First-principles data

r2SCAN run on AlN (F-43m, No. 216), in shear on (111) along [11-2], other stresses relaxed finished: distance between the Al-N neighbours that the load stretches most (at 0% shear strain) = 1.891 Å, distance between the Al-N neighbours that the load stretches most (at 1.4% shear strain) = 1.891 Å, distance between the Al-N neighbours that the load stretches most (at 3.5% shear strain) = 1.892 Å, distance between the Al-N neighbours that the load stretches most (at 7% shear strain) = 1.893 Å, distance between the Al-N neighbours that the load stretches most (at 10.5% shear strain) = 1.896 Å, distance between the Al-N neighbours that the load stretches most (at 14% shear strain) = 1.899 Å